DFT results

We ran r2SCAN+rVV10 on the (010) 180° DW in polar Pca21-phase HfO$_2$ (with the tetragonal pattern reversed and the polar layers in register, which is locally Pbca, at -2% biaxial strain across the polar axis) and found that its l$_{av}$(Hf), domain interior is 2.125 angstrom, its l$_{av}$(Hf), domain wall is 2.124 angstrom and its average Hf bond length in the activated state for wall propagation is 2.113 angstrom.
When the (010) 180° DW in polar Pca21-phase Hf$_{0.5}$Zr$_{0.5}$O$_2$ (with the tetragonal pattern kept and the polar layers shifted by half a cell, cations ordered in planes that alternate along c, at -2% biaxial strain across the polar axis) is calculated with r2SCAN+rVV10, the l$_{av}$(Hf), domain interior is 2.126 angstrom, the l$_{av}$(Zr), domain interior is 2.142 angstrom, the l$_{av}$(Hf), domain wall is 2.159 angstrom, the l$_{av}$(Zr), domain wall is 2.175 angstrom, the average Hf bond length in the activated state for wall propagation is 2.206 angstrom and the average Zr bond length in the activated state for wall propagation is 2.214 angstrom.